Within DFT (r2SCAN), HfTiC2 (space group R-3m, #166) is found to have a G of 189 GPa and an elastic modulus (E) of 452 GPa. Within DFT (r2SCAN), CoRu7 (space group P-6m2, #187) is found to have a G of 175 GPa and an elastic modulus (E) of 442 GPa.